1. tetragonal Fe$_2$Pt$_3$Ni (110) (space group P4/mmm, No. 123), 3.8 Å thick film: DFT-r2SCAN calculated VBM–CBM gap 0.00 eV
2. monoclinic Ir$_2$CoGe$_4$ (space group C2/m, No. 12): HISS+SOC calculated VBM–CBM gap 0.00 eV
3. hexagonal ScTi$_3$In$_3$ (0001) (space group P6$_3$/m, No. 176), 4.7 Å thick film: r2SCAN+SOC calculated VBM–CBM gap 0.00 eV
4. monoclinic BaScCuTe$_3$ (space group P2$_1$/m, No. 11): DFT-HSE06 calculated VBM–CBM gap 0.89 eV
5. ScZrAl (space group I4mm), (110) surface, 11.1 Å film: HISS calculated VBM–CBM gap 0.00 eV
6. orthorhombic ordered Ba$_{0.5}$Ca$_{1.5}$Ge (110) (space group Pmc2$_1$, No. 26), 4.3 Å thick film: DFT-r2SCAN (remark: doubtful: the gap is so narrow that the bands may be crossed or inverted) calculated VBM–CBM gap 0.11 eV
7. orthorhombic SrNi$_2$Si (100) (space group Pmmn, No. 59), 7.9 Å thick film: HSE12s calculated VBM–CBM gap 0.00 eV
8. Ti$_4$Fe$_2$As$_3$, (010) film, t$_{film}$ ≈ 11 Å, surface ∥ parent {10-10}_hex, Nb replacing the outermost Ti: DFT-HSE06 calculated VBM–CBM gap 0.00 eV
9. LaRuIn4 (space group Pmma), (001) surface, 22.2 Å film: DFT-HSE06 calculated VBM–CBM gap 0.00 eV
10. orthorhombic UAu$_2$Al$_2$ (110) (space group Cmme, No. 67), 4.3 Å thick film: HSE03 (remark: not the ground state) calculated VBM–CBM gap 0.00 eV
11. tetragonal Ti$_5$GeSb$_2$ (101) (space group I4/mcm, No. 140), 9.2 Å thick film: r2SCAN+D3(BJ)-ATM calculated VBM–CBM gap 0.00 eV
12. AgAl7 (space group R-3m): SOGGA calculated VBM–CBM gap 0.00 eV